| Compound | System | Functional | Remark | Result |
|---|---|---|---|---|
| a-InZnO (In:Zn = 1:2) | Zn atom (bonded to 4 O at 1.91 to 2.04 Å), defect-free, melt-quenched sample 7 | LAK on r2SCAN geometries | such values missed their lab check; a learned potential made the glass | zinc-67 quadrupolar coupling C_Q -21.5 MHz |
| a-GaZnO (Ga:Zn = 1:5) | Zn atom (bonded to 4 O; to 5 O without the defect; 2.70 Å from the defect) at an O vacancy holding two H (charge 0; as two H on metals; the missing O was bonded to 1 Ga and 3 Zn; nearest metals Ga at 1.8 Å, Zn at 2.0 Å, Zn at 2.7 Å, Zn at 2.8 Å and Zn at 3.1 Å) | r²SCAN | such values missed their lab check; a learned potential made the glass | zinc-67 quadrupolar coupling C_Q 28.4 MHz; EFG tensor asymmetry 0.18 |
| a-InZnO (In:Zn = 1:5) | Zn atom (neighbours O at 1.92, 2.01 and 2.03 Å; H at 1.66 Å; nearest metal Zn at 2.94 Å; 1.66 Å from the defect) at interstitial H (charge -1; as H on metal; nearest metals Zn at 1.7 Å, Zn at 1.8 Å, Zn at 2.2 Å, Zn at 2.7 Å and Zn at 2.7 Å) | LAK on r2SCAN geometries | such values missed their lab check; a learned potential made the glass; usually not the lowest form at this charge | zinc-67 quadrupolar coupling C_Q 31.3 MHz; EFG tensor asymmetry 0.33 |